H in-diffusion at the ferromagnetic Co(0001) surface, the most weakly bound atom of an adsorbed layer of 14.7 H atoms/nm² (7 per cell), with the others left on the surface, from its most stable site on the surface to that up to 2.15 Å deep
functional: r²SCAN+rVV10 on rescaled rev-vdW-DF2 geometries
remark: not checked against measurements; the saddle leads to a state with another adatom moved
overall activation barrier Ea (not ZPE-corrected): 0.88 eV

C-type yttria, F_{O}-Si_{Y} pair, charge -1, C1 symmetry, atom: the defect's Si, with 2 O as neighbours
functional: DFT-r2SCAN
highest local vibrational mode (LVM) frequency with only this atom allowed to move: 489 1/cm
Einstein-oscillator wavenumber ν̃_E for one atom vibrating along its second-stiffest axis in an otherwise rigid lattice: 430 1/cm
single-atom vibrational frequency in the softest direction with all other atoms frozen: 205 1/cm